Calculated properties

Within DFT-r2SCAN, RbYSe₂O₈ (space group P3̄, no. 147) is found to have a shortest Se–O distance of 1.61 angstrom, a shortest Y–O distance of 2.24 angstrom and a shortest Rb–O distance of 3.18 angstrom. C18H12CuIN6S2 (space group P-1) was studied in r2SCAN+rVV10, where its shortest C–H distance equals 1.08 angstrom, its shortest C–N distance equals 1.32 angstrom, its C–C nearest-neighbor distance equals 1.38 angstrom, its shortest C–S distance equals 1.77 angstrom, its shortest Cu–N distance equals 1.99 angstrom and its shortest Cu–I distance equals 2.65 angstrom. Within r2SCAN+rVV10, K₄GeBr₆ (space group P4/mnc, no. 128) is found to have a shortest Ge–Br distance of 2.76 angstrom and a shortest K–Br distance of 3.30 angstrom. Within DFT-r2SCAN, Cr₄CeS₈ (space group R3̄m, no. 166) is found to have a shortest Cr–S distance of 2.39 angstrom and a shortest Ce–S distance of 2.72 angstrom. Within DFT-r2SCAN, edenharterite PbTlAs₃S₆ is found to have a shortest As–S distance of 2.23 angstrom, a shortest Pb–S distance of 2.80 angstrom and a shortest Tl–S distance of 3.17 angstrom. Within r2SCAN+rVV10, C₁₄H₁₈F₆N₂O₂ (space group P1̄, no. 2) is found to have a shortest C–H distance of 1.09 angstrom, a shortest C–O distance of 1.22 angstrom, a shortest C–F distance of 1.33 angstrom and a shortest C–N distance of 1.34 angstrom. Within DFT-r2SCAN, La2RhIrGa (space group P4/nmm) is found to have a shortest Rh–Ga distance of 2.50 angstrom and a shortest La–Ir distance of 2.69 angstrom. AlSr₃N₃ (space group P6₃/m, no. 176) was studied in DFT-r2SCAN, where its shortest Al–N distance equals 1.85 angstrom and its shortest Sr–N distance equals 2.54 angstrom. Within DFT-r2SCAN, CuRu₂Sc₄ (space group R3̄m, no. 166) is found to have a shortest Sc–Ru distance of 2.71 angstrom and a shortest Sc–Cu distance of 2.79 angstrom. Pt₃CaGe₂ (space group P6/mmm, no. 191) was studied in DFT-r2SCAN, where its shortest Pt–Ge distance equals 2.55 angstrom and its shortest Ca–Ge distance equals 3.27 angstrom. Al₂Co₄TiSc (space group P4/mmm, no. 123) was studied in DFT-r2SCAN, where its shortest Co–Al distance equals 2.51 angstrom, its shortest Ti–Co distance equals 2.51 angstrom and its shortest Sc–Co distance equals 2.59 angstrom. Within DFT-r2SCAN, NiFe (space group Pmmn, no. 59) is found to have a shortest Fe–Ni distance of 2.44 angstrom. Within DFT-r2SCAN, MnAu6In (space group P4/mmm) is found to have an Au–Au nearest-neighbor distance of 2.87 angstrom, a shortest Mn–Au distance of 2.87 angstrom and a shortest Au–In distance of 2.94 angstrom. Within r2SCAN+U, W₂CrLiO₈ (space group C2/c, no. 15) is found to have a shortest W–O distance of 1.79 angstrom, a shortest Cr–O distance of 1.96 angstrom and a shortest Li–O distance of 2.06 angstrom. Within DFT-r2SCAN, Rh₃PbK₃O₈ (space group R3̄m, no. 166) is found to have a shortest Rh–O distance of 2.07 angstrom, a shortest Pb–O distance of 2.23 angstrom and a shortest K–O distance of 2.70 angstrom. Ga₂Zn₃Rh₂ (space group C2/m, no. 12) was studied in DFT-r2SCAN, where its Zn–Zn nearest-neighbor distance equals 2.59 angstrom, its shortest Rh–Ga distance equals 2.60 angstrom and its shortest Rh–Zn distance equals 2.62 angstrom.